| compound | space group | case | theory | result |
|---|---|---|---|---|
| orthorhombic Bi3AlO6 | Cmc2_1 | conduction-band electrons | HSE06 + SOC | maximum S²σ/τ at 300 K 9.3 ×10¹⁰ W/(m K² s); maximum S²σ/τ at 600 K 15 ×10¹⁰ W/(m K² s); maximum S²σ/τ at 900 K 19 ×10¹⁰ W/(m K² s) |
| rhombohedral SrLaAsSe | R3m | T = 600 K | r²SCAN+rVV10 | κph 4.0 W m⁻¹ K⁻¹; lattice thermal conductivity without isotope scattering 4.0 W m⁻¹ K⁻¹; lattice thermal conductivity at a grain size of 100 nm 3.2 W m⁻¹ K⁻¹; lattice thermal diffusivity 2.9 mm²/s; isochoric heat capacity Cv 1.36 MJ/(m³ K); mode-heat-capacity-weighted average anharmonic linewidth as a percentage of frequency 1.7 |